{"compound": "Al atom at the [1-210]-axis symmetric tilt grain boundary on the (20-21) plane of hcp Ru", "system": "Γ = 1/0.72 atoms/nm²", "method": "RPBE", "remark": "the same calculation in r2SCAN missed its lab check", "impurity segregation energy from substitutional solution in bulk ruthenium, energetically most favourable site (negative if bound) [eV]": -0.57}